Calculated properties

Task: estimate the PBE+D3(BJ) result for an atomically thin sheet of ZrAsBr [P3m1] (2 layers).
Answer: cleavage energy Ecl 0.44 J m-2

Task: estimate the PBE+D3(BJ) result for a sheet of ScNbSe2Te2 [Pmn21] (1 layer).
Answer: cleavage energy Ecl 0.47 J m-2

Q: What does rev-vdW-DF2 give for a sheet of 2H-WTe2 [P63/mmc] (1 layer)?
A: The cleavage energy Ecl is 0.35 J m-2.

Task: estimate the PET-OMat-S+D3(BJ) (machine-learned potential) result for an atomically thin sheet of HfSn3S8 [C2/m] (1 layer).
Answer: cleavage energy Ecl 0.32 J m-2

Q: What does r2SCAN+rVV10 give for an atomically thin sheet of VS2 (vanadium(IV) sulfide) [P-3m1] (1 layer)?
A: The cleavage energy Ecl is 0.40 J m-2.

Q: What does PBE+D3(BJ) give for an atomically thin sheet of Bi2SSe2 [R-3m] (2 layers)?
A: The cleavage energy Ecl is 0.40 J m-2.

Q: What does MACE-MPA-0 (machine-learned potential) give for an atomically thin sheet of SnCuO2 [Cm] (2 layers) (remark: doubtful: it includes the strain energy of another functional's geometry)?
A: The cleavage energy Ecl is 0.27 J m-2.

Q: What does optB88-vdW give for an atomically thin sheet of InSbTe3 [R3m] (1 layer)?
A: The cleavage energy Ecl is 0.39 J m-2.

Q: What does DFT-LDA give for an atomically thin sheet of alpha-germanium(II) selenide (1 layer)?
A: The cleavage energy Ecl is 0.43 J m-2.

Task: estimate the PBE+D3 result for an atomically thin sheet of As2Se3 (diarsenic triselenide) [R-3m] (2 layers).
Answer: cleavage energy Ecl 0.34 J m-2

Task: estimate the rev-vdW-DF2 result for an atomically thin sheet of β-divanadium pentoxide [P2_1/m] (2 layers).
Answer: cleavage energy Ecl 0.34 J m-2

Q: What does optB88-vdW give for an atomically thin sheet of PtS2 (platinum disulphide) [P-3m1] (2 layers)?
A: The cleavage energy Ecl is 0.47 J m-2.

Task: estimate the rev-vdW-DF2 result for a sheet of 3R-WS2 [R3m] (1 layer).
Answer: cleavage energy Ecl 0.37 J m-2

Q: What does PET-OMAD-S+D3(BJ) (machine-learned potential) give for an atomically thin sheet of AlCl3 (aluminium trichloride) [C2/m] (2 layers)?
A: The cleavage energy Ecl is 0.26 J m-2.

Task: estimate the optB88-vdW result for an atomically thin sheet of ordered Hf0.5Zr0.5STe [Pm] (2 layers).
Answer: cleavage energy Ecl 0.38 J m-2

Q: What does SevenNet-l3i5+D3(BJ) (machine-learned potential) give for an atomically thin sheet of BiSbTe3 [P2_1/m] (1 layer)?
A: The cleavage energy Ecl is 0.45 J m-2.

Q: What does PBE+D3(BJ) give for an atomically thin sheet of ZrSe2 (zirconium(IV) selenide) [P6_3/mmc] (2 layers)?
A: The cleavage energy Ecl is 0.44 J m-2.

Q: What does MACE-MPA-0+D3(BJ) (machine-learned potential) give for an atomically thin sheet of BiSbSTe2 [R3m] (2 layers)?
A: The cleavage energy Ecl is 0.41 J m-2.

Q: What does r2SCAN+D3(BJ) give for a sheet of Sn3SSe5 [P31m] (2 layers)?
A: The cleavage energy Ecl is 0.30 J m-2.

Task: estimate the PBE+D3(BJ) result for an atomically thin sheet of tetragonal bismuth(III) oxychloride [P4/nmm] (1 layer).
Answer: cleavage energy Ecl 0.42 J m-2

Task: estimate the PBEsol+D3 result for an atomically thin sheet of BaSnF4 (barium tin tetrafluoride) [P4/nmm] (2 layers).
Answer: cleavage energy Ecl 0.39 J m-2

Task: estimate the rev-vdW-DF2 result for an atomically thin sheet of ordered H2Cd0.5Zn0.5O2 [P2/m] (2 layers).
Answer: cleavage energy Ecl 0.49 J m-2

Task: estimate the rev-vdW-DF2 result for an atomically thin sheet of TaWS4 [Cm] (2 layers).
Answer: cleavage energy Ecl 0.53 J m-2

Task: estimate the PET-OMat-S+D3(BJ) (machine-learned potential) result for an atomically thin sheet of β-gallium monosulfide (2 layers).
Answer: cleavage energy Ecl 0.30 J m-2

Task: estimate the rVV10 result for a sheet of ScGe2SbS5 [P3m1] (2 layers).
Answer: cleavage energy Ecl 0.50 J m-2

Task: estimate the SevenNet-l3i5+D3(BJ) (machine-learned potential) result for an atomically thin sheet of Hf2ZrS6 [C2/m] (2 layers).
Answer: cleavage energy Ecl 0.40 J m-2

Task: estimate the PBE+D3(BJ) result for an atomically thin sheet of Hf2TiSnS8 [Cm] (1 layer).
Answer: cleavage energy Ecl 0.39 J m-2

Q: What does r2SCAN+D3(BJ) give for an atomically thin sheet of alpha-gallium monotelluride (2 layers)?
A: The cleavage energy Ecl is 0.27 J m-2.

Task: estimate the SevenNet-l3i5+D3(BJ) (machine-learned potential) result for an atomically thin sheet of SnSSe [Cm] (2 layers).
Answer: cleavage energy Ecl 0.33 J m-2

Task: estimate the PET-OMat-S+D3(BJ) (machine-learned potential) result for an atomically thin sheet of MoSeS (molybdenum sulfoselenide) [C2/m] (1 layer).
Answer: cleavage energy Ecl 0.51 J m-2

Q: What does PET-OMat-S+D3(BJ) (machine-learned potential) give for an atomically thin sheet of 6H-plumbous iodide [P3m1] (3 layers)?
A: The cleavage energy Ecl is 0.20 J m-2.

Task: estimate the DFT-LDA result for an atomically thin sheet of InSe (indium(II) selenide) [R3m] (2 layers).
Answer: cleavage energy Ecl 0.17 J m-2